First-principles data

compound & symmetry & case & method & remark & ΔE_f [eV] \\
\hline
SnSi2 & #10 & neutral Sn self-interstitial (Sn_i), 24-atom cell, Si-rich & r²SCAN & doubtful & 2.68 \\
Pt3In8Ga & #221 & neutral Ga-on-Pt antisite (Ga_Pt), 24-atom cell, from the pure elements & r²SCAN & - & 1.85 \\